Simulation summary

Q: What does r2SCAN meta-GGA give for Zr₁₆Pb₁₅PoO₄₈ (P1)?
A: The modulus of rigidity is 53 GPa and the modulus of elasticity is 133 GPa.

Task: estimate the r2SCAN meta-GGA result for Al₇Ru₄Mg (C2).
Answer: modulus of rigidity 85 GPa and modulus of elasticity 219 GPa